Computed values

formula	system	functional	remark	shortest Al–Ni bond [angstrom]	largest bond length d(Al–Ni) [angstrom]	Al–Al bond length [angstrom]	distance from surface Al to the bonded F atom of the adsorbate [angstrom]
clean (110)-oriented NiAl surface	surface Al atom (bonded to 6 Ni and 2 Al, and to 2 F of the adsorbate; 0.2 Å above the adsorbate-free surface's top heavy atom) beside reacted XeF2 (split into Xe (with no bond to the surface) and 2 × F (on Al)), 1.08 nm⁻² coverage	r²SCAN+rVV10	other products may be lower	2.58	2.65	2.81	1.87